Within PBE+U, HfZrO4 (Pc) is found to have a me* of 1.41 m₀.
lithium tantalum niobium oxide (Li2TaNbO6) (P4/m, tetragonal) was studied in MACE-MPA-0 (machine-learned potential), where its shear modulus (VRH average) equals 92.71 GPa, its VRH-averaged elastic modulus E equals 227.9 GPa, its C11 equals 223.2 GPa, its C12 equals 96.18 GPa, its C13 equals 57.45 GPa and its C33 equals 423.1 GPa.
Within GGA-PBEsol, a 2D sheet of BiSbTa2O4S4 is found to have a direction-averaged hole mass mh (harmonic mean) of 0.351 m₀.
VHfZrNbO8 (I-4) (at 1.5 GPa) was studied in r²SCAN, where its volume strain εV equals -0.765 %.
Within vdW-DF-cx, corundum-type indium(III) oxide is found to have a theoretical band gap of 1.21 eV. Experimentally, it has an optical gap of 3.7 eV (corundum (α)).
Within r²SCAN, Pd3IrPt2Ge3 (Pm) (-3% biaxial strain in the (010) plane) is found to have a lattice parameter a of 6.164 Å, a cell length b of 3.908 Å, a lattice constant c of 6.168 Å, a mass per unit volume of 13.69 g cm⁻³, an average nearest-neighbor distance of 2.444 Å and a shortest Pd nearest-neighbour distance of 2.377 Å.
Within PET-OMat-S (machine-learned potential), fcc titanium is found to have a shear modulus (VRH average) of 34.30 GPa, a VRH-averaged elastic modulus E of 90.76 GPa, a C11 of 116.1 GPa, a C12 of 70.16 GPa and a C44 of 44.89 GPa. When Ti (P63/mmc) is measured, the shear modulus is 45 GPa (polycrystal, 298 K, commercial purity, grade 1, typical, torsion) and the Young's modulus is 107 GPa (in tension).
ordered Cd0.5Zn0.5Te (P3m1, trigonal) (under biaxial strain of -0.8% in the (0001) plane) was studied in HSE06@PBE, where its theoretical band gap equals 1.64 eV.